Computed values

surface-bound SiH₄ on silicon-terminated CoSi₂(111) by r²SCAN+rVV10//rev-vdW-DF2 (remark: the same calculation in rev-vdW-DF2 missed its lab check; an adsorbed state has a lower form, perhaps behind a barrier) -> energy of adsorption (negative = exothermic) -0.21 eV
Cl-covered Si(001)-2×1 with rebonded SB steps, reaction H2(g) + Cl* → H* + HCl(g) (exchange with a surface group; the two bonds swap partners) at a surface Si atom that is rebonded to a step, 4.73 nm² cell by transition-state theory on rev-vdW-DF2//r²SCAN+rVV10 (remark: not checked against measurements) -> log10 r (r in s⁻¹ per free site), from the gas phase at 1 Torr and 400 °C -9.7, log10 r (r in s⁻¹ per free site), from the gas phase at 1 Torr and 600 °C -6.5, log10 r (r in s⁻¹ per free site), from the gas phase at 1 Torr and 800 °C -4.4, log10 r (r in s⁻¹ per free site), from the gas phase at 1 Torr and 1000 °C -3.0
the gas-phase reaction BiH3 → BiH + H2 by transition-state theory on PBE0-D3(BJ) (remark: not checked against measurements; the products need a change of spin) -> log10[k∞(200 °C)/s⁻¹] 1.9, log10[k∞(300 °C)/s⁻¹] 4.0, log10[k∞(400 °C)/s⁻¹] 5.4
amorphous In-Ga-Zn-O (In:Ga:Zn = 1:3:2), O atom (bonded to 1 Ga and 2 Zn; 2.84 Å from the defect) at interstitial H (charge +1; as a hydroxyl; nearest metals Zn at 2.4 Å, Zn at 2.5 Å, In at 2.6 Å, Ga at 2.6 Å and In at 2.7 Å) by r2SCAN (remark: such values missed their lab check; a learned potential made the glass) -> ¹⁷O C_Q 4.01 MHz, EFG tensor asymmetry 0.55
manganese grain-boundary diffusion along the CSL Σ5 (210)[001] symmetric tilt boundary in face-centred cubic copper by RPBE (remark: the same calculation in r2SCAN missed its lab check) -> migration energy of the Mn–vacancy pair on Cu sites along [001] 0.71 eV, migration energy of the Mn–vacancy pair on Cu sites along [12̄0] 0.74 eV, activation energy for migration of the Mn interstitial or interstitialcy along [001] 0.89 eV, activation energy for migration of the Mn interstitial or interstitialcy along [12̄0] 1.05 eV
amorphous indium zinc oxide (In:Zn = 2:1 in atomic ratio) with interstitial oxygen by HSE06 (relaxed in HSE06) (remark: a learned potential made the glass; not checked against measurements, and a related check on crystals missed) -> standard deviation over sites of the effective correlation energy U 0.32 eV
amorphous hydrogenated silicon carbonitride (a-SiCN:H) containing 39 at.% hydrogen (Si₃₆N₂₂C₂₈H₅₄ model), reaction Si-CH3 + HBr → Si-Br + CH4 of one molecule with one Si-CH3 bond, at one 1.87 Å bond picked as typical, with the attacked Si bonded to 1 H and 3 C, and the leaving C to 3 H and 1 Si at angles of 105°, 113° and 114° to the bond, with the molecule beside it, before it reacts by r²SCAN+rVV10 (remark: the glass is a bond-switching model) -> distance of the departing carbon atom from the attacked silicon atom 1.88 angstrom, distance between the attacked Si and the Br of the molecule 4.12 angstrom, r(Br_mol···H_transferred) 1.43 angstrom, separation between the departing carbon and the hydrogen being transferred 2.42 angstrom
w-GaN with 6.25% Si and 2.08% compensating vacancies on the cation sublattice, stress-free, one quasi-random Ga44Si3N48 cell by HSE06 on r²SCAN+rVV10 geometries (remark: this method missed its lab check) -> calculated energy band gap (counting any defect levels) 2.26 eV
amorphous InGaZnO4 of low density (4.75 g/cm³), Ga atom (bonded to 5 O at 1.83 to 2.15 Å), defect-free, quenched sample 7 by HSE06 on r²SCAN geometries (remark: such values missed their lab check; a learned potential made the glass) -> C_Q (e²qQ/h) of ⁷¹Ga 11.0 MHz
wurtzite AlN with Hf on 18.8% of the cation sites and compensating vacancies on 6.25% of the cation sites, stress-free, one quasi-random Al36Hf9N48 cell, single domain by PBEsol (remark: not checked against measurements) -> elastic stiffness coefficient c11 (Voigt notation) 289 GPa, elastic stiffness coefficient c12 (Voigt notation) 128 GPa, elastic stiffness coefficient c13 (Voigt notation) 108 GPa, elastic stiffness coefficient c33 (Voigt notation) 204 GPa, elastic stiffness coefficient c44 (Voigt notation) 88 GPa
t-phase ZrO₂ (P42/nmc) with 18.8% Al (cation-site basis) and 4.69% compensating O vacancies (O-site basis), stress-free, one quasi-random Zr26Al6O61 cell by HSE06 (remark: not checked against measurements; the tetragonal cell is distorted, and is tetragonal only on average) -> calculated energy band gap (counting any defect levels) 5.24 eV
(2×1)-reconstructed Ge(100) surface with each dimer capped by one OH and one H and all OH on the same side of the row, band of the Ge-O stretch of O bonded to Ge and Si (mixed with the Si-O stretch of O bonded to Ge and Si; one mode per cell) at the reacting site after the step O-H* + SiMe3(NMe2) → O-SiMe3* + HNMe2, 1.3 nm² cell by PBEsol (remark: the product may have lower forms) -> harmonic vibrational wavenumber ν̃ 475 cm⁻¹